DFT results

When HfF4 (monoclinic, C2/c) is measured, the formation enthalpy is -1931 kJ/mol, or -4.003 eV/atom. r2SCAN meta-GGA predicts that tetragonal hafnium tetrafluoride has a formation energy per atom of -4.1 eV per atom.
Boltzmann equation in PET-MAD, on a structure that the potential relaxed and DFT didn't gives SbO(AsO4) [P212121] (temperature: 300) a coherence fraction κC/κL at 300 K (MLIP, BTE) of 5.39 %, a four-phonon scattering fraction for heat-carrying phonons at 300 K (BTE, MLIP) of 10.2 %, a phonon MFP at 50% of cumulative κL at 300 K from the Boltzmann transport equation with an MLIP of 45.3 nm, an a-axis lattice thermal conductivity at 300 K (BTE, machine-learned potential) of 8.75 W/m-K, a MLIP-BTE κl ∥ b at 300 K of 4.18 W/m-K and a lattice thermal conductivity along the c axis at 300 K (BTE, MLIP) of 5.24 W/m-K.